DFT results

| formula | space group | theory | remark | formation enthalpy [eV per atom] | experiment |
|---|---|---|---|---|---|
| La3YS4 | Cmmm | LDA | - | -2.3 | - |
| ThOF2 | Pmmn | MS0 | - | -4.0 | ThOF2 (phase not stated): formation enthalpy = -1663.8 kJ/mol (298 K) |
| Mg2Au4Se5S3 | P1 | HSE | - | -0.4 | - |
| YGaAl2N4 | P-42m | PET-MAD-S 1.6 (machine-learned potential) | - | -1.2 | - |
| Pd2B | I4/mcm | MS-B86bl | - | -0.1 | - |
| Cr3Co | Pmmm | RPA@PBEsol | doubtful: it includes the strain energy of another functional's geometry | 0.2 | - |
| Cu2HgSnS2Te2 | C2 | PET-OMAD-S (machine-learned potential) | - | -0.2 | - |
| Nb5Ti | C2/m | HSE | - | 0.0 | - |
| ZrTi2AgIn2 | I4/mmm | r²SCAN | - | -0.2 | - |
| Zn4SSeTe2 | Cm | HSE | - | -0.7 | - |
| Lu2S2Te | Immm | GGA-PBEsol | - | -1.8 | - |
| Co7Au | Fm-3m | MACE-MPA-0 (machine-learned potential) | - | 0.1 | - |
| Ba2In6BiSb | Amm2 | HSE | - | -0.4 | - |
| Cd2SnSe2S2 | Fmm2 | LDA | - | -0.5 | - |
| SiGeO4 | Pnc2 | LDA | - | -2.6 | - |
| LuZr2N3 | I4/mmm | r²SCAN | - | -2.0 | - |
| BaWO4 | I41/amd | LDA | - | -2.9 | BaWO4 (I41/a): formation enthalpy = -407.7 kcal/mol, or -2.947 eV/atom (298 K) |
| MgZn3S2Se2 | R3m | HSE | - | -1.0 | - |
| In2Ga2TeSeS2 | Cm | PET-OMat-S+D3(BJ) (machine-learned potential) | - | -0.5 | - |
| La2Pd2GeAs | P-6m2 | HSE | - | -1.3 | - |
| LiGeP2 | I-42d | r²SCAN | - | -0.1 | - |
| TiV3Mo2Ru2N4 | C2 | LDA | doubtful: it includes the strain energy of another functional's geometry | -0.8 | - |
| Sr2Y | I4/mmm | MACE-MPA-0 (machine-learned potential) | - | 0.2 | - |
| Hf3TiC4 | Cmmm | r²SCAN | - | -1.1 | - |